Simulation summary

Formula	Symmetry	Case	Method	Remark	Result	measured
Zr2S3Se	P3m1, No. 156	neutral antisite Se on the S sublattice (site 3 of 3), 54-atom supercell, referenced to the pure elements	PBE+D3(BJ)	-	formation enthalpy 0.55 eV	-
face-centered cubic gold	-	(111) facet, t_film = 7.0 Å	EAM (force field)	-	γ_surf 1.17 J m-2	Au (Fm-3m): mean surface energy = 1.4 J/m² (solid-vapor)
Ca2Si3C	R32, No. 155	neutral Ca vacancy defect (next to 4 C, 6 Ca and 10 Si), 24-atom supercell, referenced to the pure elements	DFT-LDA	doubtful: it includes the strain energy of another functional's geometry	formation enthalpy 1.91 eV	-
Sn3Se2Te	Immm	(100) surface, 8.7 Å film	GGA-PBE	-	conduction band minimum below the vacuum level 3.94 eV	-